{"compound": "Fm-3m Ir(100) on P-3m1 HfSe2(0001)", "method": "r2SCAN+rVV10", "remark": "this method failed a lab check: work of separation", "interface separation energy [J m⁻²]": 1.41}